Simulation summary

Within SCAN, Si2N2O (Cmc21) (-2% uniaxial strain along [100]) is found to have an electron effective mass m* of 0.45 m_0.

trigonal Ga₆In₂Te₃Se₅ (P3m1) was studied in DFT (LDA) (remark: doubtful: the gap is so narrow that the bands may be inverted), where its electron effective mass m* equals 0.07 m_0.

Within DFT-r2SCAN, rhombohedral Mg₂GeSiO₆ (R3) is found to have an electron effective mass m* of 0.42 m_0.

monoclinic NbTa₃O₁₀ (Pm) was studied in DFT-r2SCAN, where its electron effective mass m* equals 0.74 m_0.

tetragonal KO₄Cl (I4₁/a) was studied in DFT-PBE, where its electron effective mass m* equals 0.61 m_0.

Within PW91, Sr3NAs (Pnma) (on the lattice of Ca3NAs) is found to have an electron effective mass m* of 0.41 m_0.

monoclinic Ge₃SSeTe (Cm) (strained +6.75% in shear between [010] and [001]) was studied in GLLB-SC, where its electron effective mass m* equals 0.26 m_0.

Within DFT-PBEsol, monoclinic Mg₂GeSiN₄ (Pc) (uniaxial strain ∥ [100]: +3.6%, transverse dimensions constant) is found to have an electron effective mass m* of 0.29 m_0.

Within DFT-PBEsol, cubic BaSrTi₂O₆ (BST50) (Fm3̄m) (uniaxial strain ε = +0.75% along [111]) is found to have an electron effective mass m* of 0.56 m_0.

Within DFT-r2SCAN, orthorhombic SnSiO₄ (Cmmm) (P = 3 GPa) is found to have an electron effective mass m* of 0.30 m_0.

Within WC, GeHf3O8 (Immm) is found to have an electron effective mass m* of 0.49 m_0.

monoclinic AlGa₃As₃Sb (Cm) was studied in DFT-PBEsol, where its electron effective mass m* equals 0.04 m_0.

monoclinic PNbS₄ (Cm) was studied in r2SCAN+D3(BJ) (remark: doubtful), where its electron effective mass m* equals 0.67 m_0.

Within DFT-r2SCAN, cubic BiAlCa₂O₆ (Fm3̄m) (P = 6 GPa) is found to have an electron effective mass m* of 0.28 m_0.

rhombohedral AuNaBr₂ (R3̄m) was studied in GLLB-SC, where its electron effective mass m* equals 0.30 m_0.

Within TPSS, Ca2HfPbO6 (P4/mmm) is found to have an electron effective mass m* of 0.22 m_0.

Within DFT-r2SCAN, monoclinic HfGe₂TiO₈ (C2/m) (ε_biax = -1% in the (010) plane) is found to have an electron effective mass m* of 0.55 m_0.

orthorhombic SnZr₂HfO₈ (Pmm2) was studied in DFT-PBE, where its electron effective mass m* equals 0.45 m_0.

Within GLLB-SC, orthorhombic Cs₂TeSe₂ (Cmc2₁) (uniaxial strain ε = +0.8% along [010]) is found to have an electron effective mass m* of 0.51 m_0.

Within DFT-r2SCAN, tetragonal Li₆NBr₃ (I4/m) (uniaxial strain ε = -4.5% along [100]) is found to have an electron effective mass m* of 0.36 m_0.

cubic Hf₂CaSrO₆ (Fm3̄m) (constrained to the SrCaTi₂O₆ lattice) was studied in DFT-PBE, where its electron effective mass m* equals 0.45 m_0.

tetragonal Al₂InPAs₂ (I4̄m2) (P = 2 GPa) was studied in DFT-PBE (remark: doubtful), where its electron effective mass m* equals 0.13 m_0.

Within DFT-PBEsol, ZrTiO4 (C2/m) (+0.8% uniaxial strain along [010]) is found to have an electron effective mass m* of 2.00 m_0.

cubic calcium zirconate was studied in DFT-PBE, where its electron effective mass m* equals 0.53 m_0.

monoclinic HgCdMg₂Te₄ (Cm) was studied in GLLB-SC, where its electron effective mass m* equals 0.14 m_0.

rhombohedral HgCa₂B₂O₆ (R3̄m) was studied in DFT-r2SCAN, where its electron effective mass m* equals 0.36 m_0.

orthorhombic Ta₂O₅ (tantalum pentoxide) (Pmmn) (ε_biax = +1.5% in the (100) plane) was studied in DFT-PBE (remark: doubtful), where its electron effective mass m* equals 0.52 m_0.

monoclinic Hg₂Pb₃S₅ (C2/m) was studied in DFT-r2SCAN, where its electron effective mass m* equals 0.21 m_0.

Within r2SCAN+rVV10, trigonal GeSc₄Te₇ (P3̄m1) is found to have an electron effective mass m* of 0.66 m_0.

Within DFT-PBEsol, rhombohedral RbSbF₆ (rubidium hexafluoroantimonate) (R3̄) is found to have an electron effective mass m* of 0.85 m_0.

Within DFT (LDA), an atomically thin sheet of SbNbC₂ (-1.2% in-plane uniaxial strain perpendicular to the shortest lattice vector) is found to have an electron effective mass m* of 0.26 m_0.

Within DFT-PBE, orthorhombic Al₂Ga₃Sb₂As₃ (Imm2) is found to have an electron effective mass m* of 0.03 m_0.